DFT results

r2SCAN meta-GGA run on padmaite (BiPdSe), r2SCAN-relaxed structure finished: Fermi velocity averaged over the Fermi surface = 4.53 ×10⁵ m/s
LAK run on La4B4Cl5 (C2/m), r2SCAN-relaxed structure, b < c < a finished: Fermi velocity averaged over the Fermi surface = 7.57 ×10⁵ m/s
DFT (PBEsol) run on LaAl2Ge2 (P-3m1), r2SCAN-relaxed structure finished: Fermi velocity averaged over the Fermi surface = 6.86 ×10⁵ m/s
HSE06 hybrid DFT run on MgGa2 (Pbam), r2SCAN structure, axes c < a < b finished: Fermi velocity averaged over the Fermi surface = 9.09 ×10⁵ m/s
r²SCAN with spin–orbit coupling run on LiSrGe2 (Pnma), r²SCAN geometry, b < a < c setting finished: Fermi velocity averaged over the Fermi surface = 6.39 ×10⁵ m/s
DFT (PBEsol) run on MoAl5 (P6322), r2SCAN structure finished: Fermi velocity averaged over the Fermi surface = 7.00 ×10⁵ m/s
DFT (PBEsol) run on tetragonal YSi2, r2SCAN-relaxed structure finished: Fermi velocity averaged over the Fermi surface = 7.62 ×10⁵ m/s
r²SCAN with spin–orbit coupling run on ZrRhSn (P-62m), r2SCAN structure finished: Fermi velocity averaged over the Fermi surface = 5.03 ×10⁵ m/s